DFT results

[r2SCAN-D4//ωB97X-D3(BJ)] gas-phase dissociation SeH(OiPr) → SeH + OiPr (remark: not checked against measurements): BDE at 0 K = 2.05 eV
[HSE06 (relaxed in HSE06)] N_O defect in a-In-Zn-O (In/Zn = 1/2) (remark: a learned potential made the glass; not checked against measurements, and a related check on crystals missed): σ of ε(+1/-1) over sites = 0.19 eV, σ of ε(+1/0) over sites = 0.33 eV, σ of ε(0/-1) over sites = 0.30 eV, RMS deviation of E(+1/-1) − EV from its site average = 0.22 eV, RMS deviation of E(+1/0) − EV from its site average = 0.34 eV, RMS deviation of E(0/-1) − EV from its site average = 0.32 eV
[transition-state theory on r2SCAN-D4//PBE0-D3(BJ)] the gas-phase reaction PH2(NEtMe) → PH2(NHMe) + C2H4 (remark: not checked against measurements): log10(k∞/s⁻¹) at 200 °C = -16.9, log10(k∞/s⁻¹) at 300 °C = -11.6, log10(k∞/s⁻¹) at 400 °C = -7.9
[ωB97M-V//ωB97X-D3(BJ)] the gas-phase dissociative electron attachment e⁻ + VO(OMe) → V(OMe)⁻ + O (remark: not checked against measurements): 0 K thermochemical threshold energy = 5.62 eV